First-principles data

SrCaNi2H6 (Fm-3m) / r2SCAN / bulk modulus B: 94 GPa
LuHfInN (P6_3mc) / PBEsol / bulk modulus B: 128 GPa
GeSiTe3 (R3m) / r2SCAN+rVV10 / bulk modulus B: 34 GPa
Cs2NiGaO4 (I-4) / r2SCAN+U / bulk modulus B: 71 GPa